Computed values

crystal & system & functional & remark & C 1s CLS (zero at C attached to H, O and 2 C in gas-phase Me2AlOiPr) [eV] & initial-state part of the C 1s shift (relative to C bonded to H, O and 2 C in gaseous AlMe2(OiPr)) [eV] & final-state (screening) part of the C 1s shift (relative to C bonded to H, O and 2 C in gaseous AlMe2(OiPr)) [eV] \\
\hline
low-cristobalite SiO2 (101) facet terminated by single silanols at 4.9/nm² & C atom (in C3H7AlO; bonded to H, O and 2 C) of the adsorbed product of the step O-AlMe(OiPr)* + H → O-Al(OiPr)* + CH4 (earlier: AlMe2(OiPr) monomer binds at O-H and loses Me as CH4), at a coverage of 0.61/nm² & r2SCAN ΔSCF on r2SCAN+rVV10 geometries & not checked against measurements; the product may have lower forms & -0.14 & 0.51 & -0.65 \\